Computed values

compound & system & method & remark & ¹⁷O quadrupole coupling C_Q (eQV_zz/h) [MHz] \\
\hline
melt-quenched amorphous InGaZnO4 (quench rate 270 K/ps) & O atom (bonded to 2 In, 1 Ga and 1 Zn at 1.85 to 2.27 Å), sample 3, generated by quenching, no defect introduced & r2SCAN with semicore states & such values missed their lab check; a learned potential made the glass & -2.15 \\